| crystal | space group | theory | result |
|---|---|---|---|
| Hf₂PtSe₄S₂ | Cm | HSE06+D3 | average distance between S and its 3 nearest neighbours 2.510 Å |
| Bi8S9O3 | P1 | DFT (PBEsol) | average distance between S and its 3 nearest neighbours 2.791 Å |
| MnNiSe₃S | Cm | rev-vdW-DF2 | average distance between S and its 3 nearest neighbours 2.301 Å; average distance between Se and its 3 nearest neighbours 2.429 Å |
| ordered HfSe₁.₂₅S₀.₇₅ | Pm | r2SCAN+D3(BJ) | average distance between S and its 3 nearest neighbours 2.547 Å; average distance between Se and its 3 nearest neighbours 2.664 Å |
| Ir3S2Te4 | C2/m | DFT (r2SCAN) | average distance between S and its 3 nearest neighbours 2.453 Å |
| ordered HfNbSe₁.₅S₀.₅Te₂ | P1 | r2SCAN+D3(BJ) | average distance between S and its 3 nearest neighbours 2.486 Å |
| ScBi₂Se₃SCl | Cm | DFT (PBEsol) | average distance between S and its 3 nearest neighbours 2.631 Å; average distance between Se and its 3 nearest neighbours 2.745 Å |
| ordered RbInSe₀.₅S₁.₅ | Pm | hybrid DFT (HSE06) | average distance between S and its 3 nearest neighbours 2.680 Å; average distance between Se and its 3 nearest neighbours 2.752 Å |